{"compound": "gaseous RuCl(CO)4", "system": "name: tetracarbonylchlororuthenium", "method": "ωB97X-D3(BJ)", "∠(C–Ru–Cl)_max [degrees]": 164}